{"formula": "slab model of the orthorhombic Pca21 ZrO2 (011) surface (free-standing, 6 cation layers)", "case": "c as polar axis, F⁻ bound to the positive polar surface and F on O sites of the negative one, areal density 1 per 38 Å² each", "xc": "r2SCAN+rVV10", "remark": "not checked against measurements; rough, as the bare film leaves this phase", "energy change ΔE on adding charges to the faces of the bare film by uptake of HF and loss of H2O (per pair, negative when favoured) [eV]": -1.801}
{"formula": "a free-standing (110) film of 6 cation layers cut from tetragonal (P42/nmc) HfO2", "case": "indexed on a 3.6 × 3.6 × 5.2 Å cell, with 2 × (O replaced by 2 F) on each face per 26 Å² cell", "xc": "PBEsol on r2SCAN+rVV10 geometries", "remark": "not checked against measurements; it may have no barrier to the lower form; the bare film was held to its symmetry; only metastable", "total-energy change per oxygen atom of the bare film replaced by 2 F, with uptake of HF and release of H2O (exothermic if negative) [eV]": -2.617}
{"formula": "slab model of the orthorhombic Pca21 Hf0.5Zr0.5O2 (001) surface (free-standing, 4 cation layers)", "case": "P ∥ c, alternating Hf/Zr planes, 1 × (OH⁻ on the P+ face, H⁺ on the P− face) adsorbed per 26 Å²", "xc": "PBEsol on r2SCAN+rVV10 geometries", "remark": "not checked against measurements; rough, as the bare film leaves this phase", "E_ads per charge pair put on the faces of the bare film by taking up H2O (negative if favourable) [eV]": -0.909}
{"formula": "(0001) slab in vacuum with 4 cation layers cleaved from bulk wurtzite ZnO (space group P6_3mc)", "case": "(2×2) surface cell of 36 Å², F⁻ added to the positive face and H⁺ to the negative face, 2 of each", "xc": "r2SCAN+rVV10", "remark": "not checked against measurements; rough, as the bare film leaves this phase", "E_ads per charge pair put on the faces of the bare film by taking up HF (negative if favourable) [eV]": -2.156}